Calculated properties

RPBE predicts that a threefold-coordinated Ge with two Si and one Ge neighbours and an unpaired dangling bond, near SiO2 on relaxed Si0.5Ge0.5(001) (0.5 Å into the Si0.5Ge0.5 from interface 2, total charge 0, reaction: Ge-H + NH3 → Ge-NH2 + H2) (remark: one path at one site in one model; an end point may not be fully relaxed; not checked against measurements) has a transition-state energy relative to the isolated neutral passivated site and gas-phase NH3 of 2.11 eV and a relative energy of the final state (zero = neutral passivated site alone + NH3 gas) of 1.89 eV.